Calculated properties

compound & system & method & remark & intensity-weighted average harmonic wavenumber [cm-1] \\
\hline
amorphous SiO2 slab bearing 4.1 OH per square nanometer of surface & band of the antisymmetric C-H stretch of CH3 bonded to C (2 modes per cell) at the reacting site before the step O-H* + O-Si(nPr)Cl2* → (O)2Si(nPr)Cl* + HCl (earlier: Si(nPr)Cl3 binds at O-H and loses Cl as HCl), supercell cross-section 1.5 nm² & rev-vdW-DF2 & such values missed their lab check in r2SCAN+rVV10; one small patch, and a learned potential made the glass & 3012 \\